When a Sc–C defect pair (Sc_Si–C_Si) in 4H-SiC (4H polytype, charge 0, spin 1/2, on the hexagonal site of Si and the quasi-cubic site of Si, about Cs symmetry, nucleus: C with 3 C at 1.41 to 1.55 Å, part of the defect, 2.74 Å from the atom with the most spin) is calculated with r²SCAN on HSE06 geometries (remark: in a test radical the isotropic part was over 25% off the all-electron value), the isotropic ¹³C hyperfine coupling constant is 6.17 MHz and the dipolar ¹³C hyperfine coupling constant T (A∥ = a_iso + 2T) is -2.68 MHz.
When substitutional Sb (Sb_C) in cubic C [Fd-3m, cubic] (charge 0, spin 1/2, about C3v symmetry, nucleus: C with 4 C at 1.54 to 1.55 Å, 4.37 Å from the atom with the most spin, mean of 3 alike) is calculated with HSE06 (remark: the cell is far too small for this state), the isotropic ¹³C hyperfine coupling constant is 26.8 MHz, the dipolar ¹³C hyperfine coupling constant T (A∥ = a_iso + 2T) is 0.08 MHz, the net unpaired spin inside the atomic Voronoi polyhedron is 0.005 electrons and the s contribution to the site's PAW-sphere spin magnetisation is 0.003 electrons.